Task: estimate the r²SCAN result for MgPtO3 (space group R3c) (temperature: 500, grain: 100).
Answer: lattice thermal conductivity κ_L in the c direction at 500 K from the phonon BTE with the r2SCAN functional 23.10 W/(m·K)